Computed values

[mBEEF] tetragonal Al5PSb4 (I-4), at 3 GPa: average volume per atom = 26.1 A^3/atom
[PBEsol] chalcopyrite cadmium silicon arsenide: heat of formation = -0.10 eV/atom; vs lab value: formation enthalpy = -74.5 kJ/mol
[PBEsol+U] cubic ReW3O12 (Im-3m), cell parameters taken from U3ReO12: average DOS within approximately ±0.4 eV of the Fermi level = 0.163 states/eV per atom
[HSE06] rhombohedral AuInSe2 (R-3m): heat of formation = -0.42 eV/atom
[PBEsol] tetragonal BaNb7O9 (P4/mmm): heat of formation = -2.39 eV/atom
[r²SCAN] tetragonal La2NiAl4Ge2 (I4/mmm): heat of formation = -0.67 eV/atom
[rev-vdW-DF2] trigonal GeSi9C2 (P3m1): average DOS within approximately ±0.4 eV of the Fermi level = 0.132 states/eV per atom
[r²SCAN] Zr2TiZn3 (P4/mmm): heat of formation = -0.29 eV/atom
[rev-vdW-DF2] hexagonal LiI (lithium iodide) (P6_3/mmc): theoretical lowest direct band-gap energy E_dir = 4.373 eV; vs lab value: LiI (NaCl structure, Fm-3m): band gap = 6.1 eV
[BEEF-vdW] tetragonal Zr2WMo (P4mm): heat of formation = 0.04 eV/atom
[r²SCAN] PbGe3O8 (C2/m), -0.8% uniaxial strain along [010]: hole eff. mass (directional harmonic avg.) = 1.452 mₑ, strain-induced change in total energy = 0.787 meV/atom, uniaxial tensile stress (negative in compression) = -2.879 GPa
[PET-OMAD-S (machine-learned potential)] PbCd4S3Se2 (C2/m): heat of formation = -0.51 eV/atom
[HSE06+D3(BJ)] monoclinic C12H12S4 (P2_1/c): theoretical E_gap = 2.37 eV
[r²SCAN] orthorhombic VHf2TaSi4 (Pmmm), at 6 GPa: theoretical E_gap = 0.00 eV
[HSE06] GaCoF6 (R-3), on the lattice of CrCoF6: magnetic moment per atom = 0.50 μ_B/atom
[PBEsol] MnGaAl3 (Imma), -0.75% biaxial strain in the (001) plane: d_max from Al to its first coordination shell = 3.090 Å, strain perpendicular to the (001) plane = 0.305 %
[r²SCAN+rVV10] tetragonal PbZnSTe (I-4m2) (remark: doubtful: it includes the strain energy of another functional's geometry): heat of formation = -0.38 eV/atom
[PET-OMAD-S (machine-learned potential)] trigonal Al3B3Sb4As2 (P3m1), biaxially strained by -1.6% in the (0001) plane: strain-induced change in total energy = 4.608 meV/atom, mean biaxial stress (tension positive) = -2.078 GPa
[r²SCAN] monoclinic Ru4IrRh3Co6 (Pm): average DOS within approximately ±0.4 eV of the Fermi level = 1.026 states/eV per atom, spin polarization near the Fermi level = -32.83 %, maximum site-projected spin moment = 2.119 Bohr magnetons
[r²SCAN+rVV10] TlSbSe (Cm): average of the 4 shortest interatomic distances from the Tl site = 3.185 Å
[PET-OMat-S (machine-learned potential)] Fe3Al2Ge (P-3m1): elastic stiffness coefficient c44 = 77.62 GPa, Poisson's ratio from the Hill-averaged bulk and shear moduli = 0.278, longitudinal wave velocity of the polycrystalline aggregate = 6.517 km s⁻¹, shear sound speed (polycrystalline) = 3.616 km s⁻¹, Debye temperature from elastic constants = 527.1 K
[PBEsol] Y2CoPdC (P4/mmm): average DOS within approximately ±0.2 eV of the Fermi level = 0.478 states/eV per atom
[LDA] orthorhombic PtNO2F6 (Cmmm), [010] axis strained by +1.6%, remaining dimensions unchanged: magnetic moment per atom = 0.10 μ_B/atom
[HSE06] PbBiAsS5 (P-1) (remark: doubtful): CBM effective mass = 1.02 mₑ